Simulation summary

hexagonal indium antimonide In2Sb in P6_3/mmc, with the lattice vectors of In2Bi by LDA (remark: doubtful) => D(E) averaged from about 0.2 eV below to about 0.2 eV above EF 0.415 states/eV per atom
cubic intermetallic ScAg4Al in F-43m, with the lattice vectors of ScCu4Al by OFR2 => D(E) averaged from about 0.2 eV below to about 0.2 eV above EF 0.223 states/eV per atom
tetragonal intermetallic NbIr2Cu in P4/mmm by PBEsol => D(E) averaged from about 0.2 eV below to about 0.2 eV above EF 0.255 states/eV per atom, avg. Fermi velocity vF 4.987 10⁵ m/s
monoclinic intermetallic PtPdIn in C2/m, [010]–[001] shear strain: +5.4% by optB88-vdW => D(E) averaged from about 0.2 eV below to about 0.2 eV above EF 0.333 states/eV per atom
orthorhombic intermetallic W5Ag in Cmmm, +2% isotropic strain within the (001) plane by BLYP => D(E) averaged from about 0.2 eV below to about 0.2 eV above EF 0.992 states/eV per atom, elastic strain energy 13.58 meV atom⁻¹, mean in-plane stress (negative in compression) 6.121 GPa
C49 HfSi2 in Cmcm, +1.5% biaxial strain in the (010) plane by r2SCAN => D(E) averaged from about 0.2 eV below to about 0.2 eV above EF 0.231 states/eV per atom, elastic strain energy 6.638 meV atom⁻¹, mean in-plane stress (negative in compression) 4.395 GPa
cubic tantalum platinum nitride Ta3PtN in Pm-3m by revTPSS => D(E) averaged from about 0.2 eV below to about 0.2 eV above EF 0.705 states/eV per atom
monoclinic zirconium cobalt silicide Zr2CoSi2 in C2/m, +1.6% axial strain along [010] at fixed cross-section by r2SCAN => D(E) averaged from about 0.2 eV below to about 0.2 eV above EF 0.674 states/eV per atom, elastic strain energy 3.318 meV atom⁻¹, σ (uniaxial, tension positive) 4.147 GPa
cubic intermetallic Mg2LaAg in F-43m by HSE06 => D(E) averaged from about 0.2 eV below to about 0.2 eV above EF 0.483 states/eV per atom, avg. Fermi velocity vF 3.618 10⁵ m/s, polycrystalline shear modulus in the Voigt-Reuss-Hill approximation 19.91 GPa, modulus of elasticity (Hill average) 52.22 GPa, C11 66.34 GPa, C12 36.12 GPa
rhombohedral intermetallic LaNiCu2 in R-3m, with the lattice vectors of SrNiCu2 by PBEsol => D(E) averaged from about 0.2 eV below to about 0.2 eV above EF 0.918 states/eV per atom, avg. Fermi velocity vF 2.627 10⁵ m/s, directionally averaged bare plasma frequency 3.635 eV, basal-plane Drude plasma energy ħω_p 3.982 eV, ħω_p,c 2.816 eV, direction-averaged resistivity scaling figure of merit (ρ0λ) 11.94 10⁻¹⁶ Ω m²
Si2Ge3C in Imm2, at 20 GPa by PBEsol => D(E) averaged from about 0.2 eV below to about 0.2 eV above EF 0.077 states/eV per atom
hexagonal yttrium copper zinc silicide Y3CuZn3Si2 in P-62m by r2SCAN => D(E) averaged from about 0.2 eV below to about 0.2 eV above EF 0.247 states/eV per atom
orthorhombic intermetallic RhPtZnSn in Pmmm by HSE06 => D(E) averaged from about 0.2 eV below to about 0.2 eV above EF 0.210 states/eV per atom, polycrystalline shear modulus in the Voigt-Reuss-Hill approximation 67.58 GPa, modulus of elasticity (Hill average) 180.5 GPa, Poisson's ratio (Voigt–Reuss–Hill average) 0.336, polycrystalline longitudinal elastic wave velocity vl 4.598 km/s, S-wave velocity of the polycrystalline material 2.288 km/s
rhombohedral magnesium palladium silicide Mg2Pd3Si in R-3m by AM05 => D(E) averaged from about 0.2 eV below to about 0.2 eV above EF 0.202 states/eV per atom
hexagonal vanadium nitride V3N in P6_322, with the lattice vectors of W3N by LDA => D(E) averaged from about 0.2 eV below to about 0.2 eV above EF 1.034 states/eV per atom
Co2NbSi2 in I4/mmm by HSE06 => D(E) averaged from about 0.2 eV below to about 0.2 eV above EF 0.329 states/eV per atom, polycrystalline shear modulus in the Voigt-Reuss-Hill approximation 131.7 GPa, modulus of elasticity (Hill average) 332.4 GPa, C11 391.3 GPa, C12 154.0 GPa, C13 146.9 GPa
orthorhombic intermetallic Nb5Cr in Cmmm, external pressure of 20 GPa by PBEsol => D(E) averaged from about 0.2 eV below to about 0.2 eV above EF 1.142 states/eV per atom
monoclinic cesium gold fluoride CsAuF5 in C2/m by HSE06 => D(E) averaged from about 0.2 eV below to about 0.2 eV above EF 0.049 states/eV per atom
tetragonal ordered TiTa0.5Nb0.5Ru2 in P4/mmm by optPBE-vdW => D(E) averaged from about 0.2 eV below to about 0.2 eV above EF 1.084 states/eV per atom
rhombohedral MgSnSbBi in R3m by PBEsol+SOC => D(E) averaged from about 0.2 eV below to about 0.2 eV above EF 0.248 states/eV per atom, avg. Fermi velocity vF 3.855 10⁵ m/s
orthorhombic intermetallic TaTiMn in Imma by HSE12 (remark: doubtful: it relaxed to a cell whose proportions differ from the given one's by over 8%) => D(E) averaged from about 0.2 eV below to about 0.2 eV above EF 0.401 states/eV per atom
tetragonal intermetallic Au4Al3 in I4/mmm by PBEsol => D(E) averaged from about 0.2 eV below to about 0.2 eV above EF 0.153 states/eV per atom
orthorhombic intermetallic YNi3Zn2 in Cmmm by LAK => D(E) averaged from about 0.2 eV below to about 0.2 eV above EF 0.649 states/eV per atom
tetragonal intermetallic MoNiAl2 in P4mm by r2SCAN => D(E) averaged from about 0.2 eV below to about 0.2 eV above EF 0.503 states/eV per atom, avg. Fermi velocity vF 4.313 10⁵ m/s, directionally averaged bare plasma frequency 4.581 eV, basal-plane Drude plasma energy ħω_p 4.919 eV, ħω_p,c 3.816 eV, direction-averaged resistivity scaling figure of merit (ρ0λ) 11.78 10⁻¹⁶ Ω m²